Calculated properties

According to r²SCAN with HSE06 band edges, Si replacing Sb (Si_Sb) in Mg4Sb2O9 (#165) (remark: further charges may be stable) has an emission bandwidth at room temperature for electron capture by a center of charge 0 of 0.74 eV.

According to r²SCAN with HSE06 band edges, Sn replacing Bi (Sn_Bi) in Bi6Ti3TeO18 (#1) (1a site at (0, 0, 0)) has a luminescence band width at room temperature for capture of a hole by the defect with charge -1 of 0.58 eV.

According to r²SCAN with HSE06 band edges, Zr on Lu's site in Lu2Ti4O11 (C2/c) (remark: further charges may be stable) has a luminescence band width at room temperature for capture of a hole by the defect with charge 0 of 0.42 eV.

At the r²SCAN+rVV10 with HSE06 band edges level, the P vacancy (V_P) in WZ InP (remark: further charges may be stable) shows a luminescence band width at room temperature for capture of a hole by the defect with charge -1 of 0.31 eV.

According to DD-RSH-CAM, Mo replacing Zr (Mo_Zr) in tetragonal ZrO2 has a luminescence band width at room temperature for capture of a hole by the defect with charge 0 of 0.76 eV.

According to r²SCAN with HSE06 band edges, Fe replacing Mg (Fe_Mg) in Mg2HgS3 (#43) (8a site at (0, 0, 0)) has a luminescence band width at room temperature for capture of a hole by the defect with charge 0 of 0.34 eV.

At the r²SCAN with HSE06 band edges level, Al on Si's site in MgGa2SiN4 (I-42m) shows an emission bandwidth at room temperature for electron capture by a center of charge 0 of 0.51 eV.

At the r²SCAN with HSE06 band edges level, interstitial vanadium in brannerite-type CdV2O6 (#12) (remark: further charges may be stable) shows a luminescence band width at room temperature for capture of a hole by the defect with charge +3 of 0.58 eV.

According to r²SCAN+rVV10 with HSE06 band edges, interstitial Sn (Sn_i) in SnS2 (#166) (remark: further charges may be stable) has a luminescence band width at room temperature for capture of a hole by the defect with charge +2 of 0.35 eV.

At the r²SCAN with HSE06 band edges level, As vacancy in Be2Sn2As3P (C2) (site 2a at 0 0.8 0) shows an emission bandwidth at room temperature for electron capture by a center of charge +1 of 0.25 eV.

According to DFT-HSE06, Bi replacing Pb (Bi_Pb) in tetragonal PbTiO3 (remark: further charges may be stable) has a luminescence band width at room temperature for capture of a hole by the defect with charge 0 of 0.59 eV.

At the r²SCAN with HSE06 band edges level, a Mg interstitial (Mg_i) in Al7BN8 (#8) shows a luminescence band width at room temperature for capture of a hole by the defect with charge +1 of 0.76 eV.

At the r²SCAN+rVV10 with HSE06 band edges level, interstitial Se (Se_i) in chalcostibite-type CuSbSe2 shows an emission bandwidth at room temperature for electron capture by a center of charge +1 of 0.19 eV.

At the r²SCAN with HSE06 band edges level, the Si vacancy (V_Si) in chalcopyrite BeSiAs2 (remark: further charges may be stable) shows a luminescence band width at room temperature for capture of a hole by the defect with charge -2 of 0.21 eV.

According to r²SCAN+rVV10 with HSE06 band edges, N replacing S (N_S) in alpha-HgS has an emission bandwidth at room temperature for electron capture by a center of charge 0 of 0.43 eV.

According to r²SCAN with HSE06 band edges, Ge replacing P (Ge_P) in beta-ZnP2 (#14) (Wyckoff position 4e at (0.08, 0.74, 0.89)) (remark: further charges may be stable) has a luminescence band width at room temperature for capture of a hole by the defect with charge -1 of 0.21 eV.